Simulation summary

the gas-phase ion-pair formation e⁻ + MoCp(OH)2 → MoCp(OH)⁺ + OH⁻ + e⁻ by PBE0-D3(BJ)//ωB97X-D3(BJ) (remark: not checked against measurements; a ground state's spin is unsure) -> thermochemical reaction threshold ΔE(0 K) 8.06 eV